| compound | system | functional | remark | result |
|---|---|---|---|---|
| [Ir(NH3)2(H2O)4]³⁺ + NH3 ⇌ [Ir(NH3)3(H2O)3]³⁺ + H2O in water | - | r2SCAN-D4/SMD//B3LYP-D4 with 12 explicit outer waters | the same calculation in ωB97M-V/SMD missed its lab check; the method's mean absolute error on like measurements is 1.9 log units | decadic logarithm of the complexation constant at 25 °C 10.4 |
| reaction [Ru(H2O)6]³⁺ + C7H3NO4²⁻ ⇌ [Ru(C7H3NO4)(H2O)3]⁺ + 3 H2O in aqueous solution | ligand, in any protonation state: dipicolinate | r2SCAN-D4/SMD//B3LYP-D4 with 12 explicit outer waters | the same calculation in ωB97M-V/SMD missed its lab check; the method's mean absolute error on like measurements is 1.9 log units; a structure keeps a stray imaginary mode | decadic logarithm of the complexation constant at 25 °C 22.5 |
| [In(H2O)6]³⁺ + C2H2N3⁻ ⇌ [In(C2H3N3)(OH)(H2O)4]²⁺ + H2O in water | ligand, in any protonation state: 1,2,4-triazole | ωB97M-V/C-PCM//B3LYP-D4 with no outer waters | the same calculation in ωB97M-V/SMD missed its lab check | decadic logarithm of the complexation constant at 25 °C 26.2 |
| complex formation equilibrium CH4N2O + [Co(H2O)6]²⁺ ⇌ [Co(CH4N2O)(H2O)5]²⁺ + H2O in aqueous medium | ligand, in any protonation state: urea | LC-ωPBE-D3(BJ)/SMD//B3LYP-D4 with no outer waters | the same calculation in ωB97M-V/SMD missed its lab check; the method's mean absolute error on like measurements is 8.8 log units | decadic logarithm of the complexation constant at 25 °C 0.7 |
| aqueous-phase ligand exchange [Ga(CH3N5)(OH)(H2O)4]²⁺ + CH2N5⁻ → [Ga(CH3N5)2(OH)2(H2O)2]⁺ + H2O | ligand, in any protonation state: 5-aminotetrazolate | ωB97M-V/C-PCM//B3LYP-D4 with no outer waters | the same calculation in ωB97M-V/SMD missed its lab check | decadic logarithm of the complexation constant at 25 °C 14.2 |
| [Al(H2O)6]³⁺ + C6H15NO3 ⇌ [Al(C6H16NO3)(OH)(H2O)4]³⁺ + H2O in water | ligand, in any protonation state: triethanolamine | PBE0-D3(BJ)/SMD//B3LYP-D4 with no outer waters | the same calculation in ωB97M-V/SMD missed its lab check; the method's mean absolute error on like measurements is 8.8 log units | decadic logarithm of the complexation constant at 25 °C 13.3 |
| complexation reaction [ZnF2(H2O)4] + F⁻ → [ZnF3(H2O)2]⁻ + 2 H2O in water | - | PBE0-D3(BJ)/SMD//B3LYP-D4 with no outer waters | the same calculation in ωB97M-V/SMD missed its lab check; the method's mean absolute error on like measurements is 8.8 log units | decadic logarithm of the complexation constant at 25 °C 12.3 |
| aqueous-phase equilibrium with reactants [Cu(H2O)4]⁺ + C7H6N2 and products [Cu(C7H6N2)(H2O)2]⁺ + 2 H2O | ligand, in any protonation state: benzimidazole | ωB97M-V/SMD//B3LYP-D4 with 12 explicit outer waters plus a DLPNO-CCSD(T) correction found without them | the same calculation in ωB97M-V/SMD missed its lab check; the method's mean absolute error on like measurements is 2.3 log units | decadic logarithm of the complexation constant at 25 °C 7.6 |
| reaction [Au(H2O)2]⁺ + C5H7O2⁻ ⇌ [Au(C5H7O2)(H2O)] + H2O in water | ligand, in any protonation state: acetylacetonate | PBE0-D3(BJ)/SMD//B3LYP-D4 with no outer waters | the same calculation in ωB97M-V/SMD missed its lab check; the method's mean absolute error on like measurements is 8.8 log units | decadic logarithm of the complexation constant at 25 °C 20.4 |
| the aqueous equilibrium [Sn(H2O)5]²⁺ + C6H4N3⁻ ⇌ [Sn(C6H5N3)(OH)(H2O)2]⁺ + 2 H2O | ligand, in any protonation state: benzotriazole | r2SCAN-D4/SMD//B3LYP-D4 with no outer waters | the same calculation in ωB97M-V/SMD missed its lab check; the method's mean absolute error on like measurements is 8.8 log units | decadic logarithm of the complexation constant at 25 °C 11.2 |
| the aqueous equilibrium [NiF2(H2O)4] + F⁻ ⇌ [NiF3(H2O)3]⁻ + H2O | - | ωB97M-V/SMD//B3LYP-D4 with no outer waters | this method missed its lab check; the method's mean absolute error on like measurements is 8.1 log units | decadic logarithm of the complexation constant at 25 °C 7.7; standard Gibbs free energy of reaction at 25 °C -43.9 kJ mol⁻¹ |
| [Al(H2O)6]³⁺ + C2H4NO2⁻ ⇌ [Al(C2H5NO2)(OH)(H2O)4]²⁺ + H2O in water | ligand, in any protonation state: glycinate | PBE0-D3(BJ)/SMD//B3LYP-D4 with 12 explicit outer waters | the same calculation in ωB97M-V/SMD missed its lab check; the method's mean absolute error on like measurements is 2.2 log units | decadic logarithm of the complexation constant at 25 °C 6.9 |
| aqueous ligand exchange [BiCl(H2O)7]²⁺ + Cl⁻ → [BiCl2(H2O)6]⁺ + H2O | - | ωB97M-V/SMD//B3LYP-D4 with 12 explicit outer waters | this method missed its lab check; the method's mean absolute error on like measurements is 1.8 log units | decadic logarithm of the complexation constant at 25 °C 0.0; standard Gibbs free energy of reaction at 25 °C -0.3 kJ mol⁻¹ |
| the aqueous equilibrium [FeCl2(H2O)4]⁺ + Cl⁻ ⇌ [FeCl3(H2O)3] + H2O | - | LC-ωPBE-D3(BJ)/SMD//B3LYP-D4 with no outer waters | the same calculation in ωB97M-V/SMD missed its lab check; the method's mean absolute error on like measurements is 8.8 log units | decadic logarithm of the complexation constant at 25 °C 10.6 |
| complex formation equilibrium C3H4N2 + [Ru(H2O)6]²⁺ ⇌ [Ru(C3H4N2)(H2O)5]²⁺ + H2O in aqueous medium | ligand, in any protonation state: imidazole | LC-ωPBE-D3(BJ)/SMD//B3LYP-D4 with no outer waters | the same calculation in ωB97M-V/SMD missed its lab check; the method's mean absolute error on like measurements is 8.8 log units | decadic logarithm of the complexation constant at 25 °C 10.8 |
| reaction [Ga(H2O)6]³⁺ + S2O3²⁻ ⇌ [Ga(S2O3)(H2O)5]⁺ + H2O in aqueous solution | ligand, in any protonation state: thiosulfate | ωB97M-V/SMD//B3LYP-D4 with no outer waters | this method missed its lab check; the method's mean absolute error on like measurements is 8.1 log units | decadic logarithm of the complexation constant at 25 °C 15.9; standard Gibbs free energy of reaction at 25 °C -90.8 kJ mol⁻¹ |
| aqueous equilibrium [MnF5]²⁻ + F⁻ ⇌ [MnF6]³⁻ | - | LC-ωPBE-D3(BJ)/SMD//B3LYP-D4 with no outer waters | the same calculation in ωB97M-V/SMD missed its lab check; the method's mean absolute error on like measurements is 8.8 log units | decadic logarithm of the complexation constant at 25 °C -1.2 |
| displacement of 2 H2O from [Cu(H2O)6]²⁺(aq) by CH3S⁻(aq) to form [Cu(CH3S)(H2O)4]⁺(aq) | ligand, in any protonation state: methanethiolate | ωB97M-V/SMD//B3LYP-D4 with 12 explicit outer waters | this method missed its lab check; the method's mean absolute error on like measurements is 1.8 log units; a structure keeps a stray imaginary mode | decadic logarithm of the complexation constant at 25 °C 10.1; standard Gibbs free energy of reaction at 25 °C -57.5 kJ mol⁻¹ |
| the aqueous equilibrium [Co(H2O)6]²⁺ + S2O3²⁻ ⇌ [Co(S2O3)(H2O)5] + H2O | ligand, in any protonation state: thiosulfate | PBE0-D3(BJ)/SMD//B3LYP-D4 with 12 explicit outer waters | the same calculation in ωB97M-V/SMD missed its lab check; the method's mean absolute error on like measurements is 2.2 log units | decadic logarithm of the complexation constant at 25 °C 8.0 |
| aqueous complexation reaction [CdF(H2O)5]⁺ + F⁻ = [CdF2(H2O)4]⁰ + H2O | - | r2SCAN-D4/SMD//B3LYP-D4 with 12 explicit outer waters | the same calculation in ωB97M-V/SMD missed its lab check; the method's mean absolute error on like measurements is 1.9 log units | decadic logarithm of the complexation constant at 25 °C -2.7 |
| aqueous equilibrium [In(H2O)6]³⁺ + C6H6NO6³⁻ ⇌ [In(C6H6NO6)(H2O)3] + 3 H2O | ligand, in any protonation state: nitrilotriacetate | PBE0-D3(BJ)/SMD//B3LYP-D4 with no outer waters | the same calculation in ωB97M-V/SMD missed its lab check; the method's mean absolute error on like measurements is 8.8 log units | decadic logarithm of the complexation constant at 25 °C 43.6 |
| reaction [Sn(H2O)5]²⁺ + C2H8N2 ⇌ [Sn(C2H8N2)(H2O)2]²⁺ + 3 H2O in aqueous solution | ligand, in any protonation state: ethylenediamine | PBE0-D3(BJ)/SMD//B3LYP-D4 with no outer waters | the same calculation in ωB97M-V/SMD missed its lab check; the method's mean absolute error on like measurements is 8.8 log units | decadic logarithm of the complexation constant at 25 °C 16.5 |
| aqueous equilibrium [NbF6]⁻ + F⁻ ⇌ [NbF7]²⁻ | - | DLPNO-CCSD(T)/CBS//B3LYP-D4 plus ωB97M-V/SMD solvation with no outer waters | the same calculation in ωB97M-V/SMD missed its lab check; the method's mean absolute error on like measurements is 9.5 log units | decadic logarithm of the complexation constant at 25 °C 7.8 |
| complex formation equilibrium N2H4 + [Zn(H2O)6]²⁺ ⇌ [Zn(N2H4)(H2O)5]²⁺ + H2O in aqueous medium | ligand, in any protonation state: hydrazine | ωB97M-V/SMD//B3LYP-D4 with no outer waters | this method missed its lab check; the method's mean absolute error on like measurements is 8.1 log units | decadic logarithm of the complexation constant at 25 °C 3.5; standard Gibbs free energy of reaction at 25 °C -19.9 kJ mol⁻¹ |